Calculated properties

Formula  Symmetry  Theory  Energy of the lowest-lying other polymorph found by crystal structure prediction with respect to the given structure [meV per atom]
MgOs2O6  P42/mnm  a search for other structures (r²SCAN, from learned potentials' guesses)  37